Simulation summary

crystal	case	theory	remark	result
clean NiAl(110)	reaction H2 → H* + H*, supercell area of 0.92 nm²	r2SCAN+rVV10	-	QTAIM charge of the reacting Ni atom at the transition state -1.45 e
bare NiSi(010), in the setting Pnma, whose b is the shortest axis	reaction SiMe3(NMe2) → SiMe3* + NMe2* (SiMe3(NMe2) = (dimethylamino)trimethylsilane), 1.13 nm² cell	r2SCAN+rVV10	the slab has a lower form	QTAIM charge of the reacting Ni atom at the transition state -0.33 e; QTAIM charge of the reacting N atom at the transition state -1.52 e